Calculated properties

crystal & symmetry & functional & result \\
\hline
TaNi$_{6}$Sb & P4/mmm & TM & calculated VBM–CBM gap 0.00 eV \\
Nb$_{2}$SiC & P6$_{3}$/mmc & PET-MAD-S 1.6 (machine-learned potential) & atomic volume 13.9 Å³ per atom \\
Ba$_{2}$AgLiTe$_{2}$F$_{2}$ & P-4m2 & HSE & atomic volume 25.0 Å³ per atom \\
C2H4P4 & Cc & LDA & calculated VBM–CBM gap 2.40 eV \\